Computed values

C4H18B10N2 (C2/c)
functional: r2SCAN+rVV10 shifted to the HSE06 gap
refractive index at 589 nm (along b): 1.77
refractive index at 589 nm (at 20° from a): 1.79
refractive index at 589 nm (at 43° from c): 2.21

LaRh4Ga6 (P-6m2, No. 187)
functional: DFT-r2SCAN
width of hyperbolic range: 0.00 eV
mean interband ε2 from 800 to 2500 nm: 52

palladium ditelluride (PdTe2) (C2/m, No. 12)
functional: r2SCAN+rVV10
interband ε2 (0.5 eV): 86
interband ε2 (0.75 eV): 54
interband ε2 (1 eV): 39
interband ε2 (1.25 eV): 34
interband ε2 (1.5 eV): 28
interband ε2 (2 eV): 22

KBaPuO4 (I4mm)
functional: r2SCAN shifted to the HSE06 gap
refractive index at long wavelengths: 1.94
electronic permittivity: 3.75
refractive index at 589 nm: 1.99
birefringence at long wavelengths: 0.131
birefringence at 589 nm: 0.138
Abbe number: 21

ScTiAl (P63/mmc, No. 194)
functional: DFT-r2SCAN
reflectance (450 nm): 47 %
reflectance (550 nm): 54 %
reflectance (633 nm): 56 %
reflectance (650 nm): 56 %

TiAgAu4 (Pmmm, No. 47)
functional: DFT-r2SCAN
states at the Fermi level per eV per atom of its element (Ti 3d): 1.53
states at the Fermi level per eV per atom of its element (Ag 4d): 0.062
states at the Fermi level per eV per atom of its element (Au 5d): 0.094

AuIrSe2 (R-3m, No. 166)
functional: DFT-r2SCAN
electron effective mass: 0.32 electron masses

K2TlAcO4 (P2/m, No. 10)
functional: DFT-r2SCAN
energy above hull: 62 meV/atom
cohesive energy: 4.25 eV/atom
density: 6.65 g/cm³
formation energy with spin-orbit coupling: -1.904 eV/atom

ZnReF6 (R-3, No. 148)
functional: DFT-r2SCAN
gap slope with pressure: -16.5 meV/GPa
theoretical gap slope with log volume: 0.42 eV
theoretical least direct gap slope with log volume: 0.04 eV
log moment slope with log volume: 0.02
hydrostatic bulk modulus: 25.4 GPa

Sc12Co5Te (Immm, No. 71)
functional: DFT-r2SCAN
net spin moment (with spin-orbit coupling): 0.82 μB per formula unit

Rb2CdSiS4 (Fddd, No. 70)
functional: r2SCAN+rVV10
theoretical least direct gap: 3.15 eV

K3Ta2MoO9 (C2/m, No. 12)
functional: r2SCAN+U
electrons per atom (filled shells, K 3p): 5.9
band centre from the valence band top (filled shells, K 3p): -12.32 eV
electrons per atom (filled shells, Ta 5d): 2.3
band centre from the valence band top (filled shells, Ta 5d): -4.78 eV
electrons per atom (filled shells, Mo 4d): 3.5
band centre from the valence band top (filled shells, Mo 4d): -4.77 eV